DFT results

Sr₅BiP₂F (I4/mcm) by r²SCAN => E_f -1.81 eV/atom
MAX-phase Zr₂InN by r²SCAN => volume 17.5 Å3/atom